Calculated properties

r²SCAN+rVV10 and r²SCAN gives K2CuVS4 (space group Fddd) a conduction-band Fröhlich electron–phonon coupling constant of 3.06, a polaron binding energy E_pol (electron) of 74 meV, a conduction-band polaron mass of 4.4 m_e, a Fröhlich α (holes) of 2.98, a polaron binding energy Ep (holes) of 71 meV and a polaron-renormalized hole effective mass of 3.8 m_e.
HSE06 with spin–orbit coupling predicts that p-type carriers in BiAlF6 (space group R-3) (remark: The holes are so heavy that they may hop rather than move in bands, which the calculation assumes) has a 900 K Seebeck coefficient when doped to 1e+18 carriers per cubic centimeter of 834 μV/K, a 900 K Seebeck coefficient when doped to 1e+19 carriers per cubic centimeter of 635 μV/K, a 900 K Seebeck coefficient when doped to 1e+20 carriers per cubic centimeter of 437 μV/K and a 900 K Seebeck coefficient when doped to 1e+21 carriers per cubic centimeter of 237 μV/K.